Calculated properties

Formula, System, Theory, Remark, Result
bare (110) face of tungsten, "reaction [C6H5N]H* + MoO2(acac)2 → [C6H5N]MoO2(acac)* + Hacac (MoO2(acac)2 = bis(acetylacetonato)dioxomolybdenum) at a full inhibitor layer of aniline (bound by aniline → C6H6N* + ½ H2; 2.7 per nm²), 1.48 nm² surface unit cell", rev-vdW-DF2//r2SCAN+rVV10, "not checked against measurements; from a constrained structure, not a true saddle", transition-state energy referenced to the reactants at infinite separation -0.69 eV; activation barrier from the adsorbed state 1.59 eV
a-HfO2 with a surface OH coverage of 6.7 per nm², "reaction O-H* + Hf(NMe2)4 → O-Hf(NMe2)3* + HNMe2 (Hf(NMe2)4 = tetrakis(dimethylamido)hafnium) at a full inhibitor layer of (3-aminopropyl)triethoxysilane (bound by APTES + H* → SiC7H18NO2* + C2H6O; 1.7 per nm²), 1.19 nm² surface unit cell", ωB97M-V//r2SCAN+rVV10, "not checked against measurements; from a constrained structure, not a true saddle; one patch of a glass that a learned potential made; the true top may be higher", transition-state energy referenced to the reactants at infinite separation 0.38 eV; activation barrier from the adsorbed state 1.42 eV
OH-terminated hexagonal La2O3(0001) at a coverage of 10.0 OH nm⁻², "reaction [C4H9S]* + Hf(NMe2)4 → NMe2* + [C4H9S]Hf(NMe2)3 (Hf(NMe2)4 = tetrakis(dimethylamido)hafnium) at a full inhibitor layer of butanethiol (bound by BuSH + OH* → C4H9S* + H2O; 5.8 per nm²), 1.20 nm² surface unit cell", r2SCAN+rVV10, "not checked against measurements; from a constrained structure, not a true saddle; the slab has a lower form; the surface has many forms, and lower ones may exist", transition-state energy referenced to the reactants at infinite separation 8.73 eV; activation barrier from the adsorbed state 9.36 eV
bare (10-10) face of ruthenium, "reaction Ru(EtCp)2 → Ru(EtCp)* + EtCp* (Ru(EtCp)2 = bis(ethylcyclopentadienyl)ruthenium) at a full inhibitor layer of aniline (bound by aniline → C6H6N* + ½ H2; 3.3 per nm²), 0.92 nm² surface unit cell", optB88-vdW//r2SCAN+rVV10, "not checked against measurements; from a constrained structure, not a true saddle; its electronic state is in doubt; r2SCAN+rVV10's magnetism here may be an artefact; the inhibitors move aside, over an unknown barrier", "transition-state energy referenced to the reactants at infinite separation 4.55 eV; ΔETS, inhibited minus uninhibited surface, each at its best site 7.30 eV"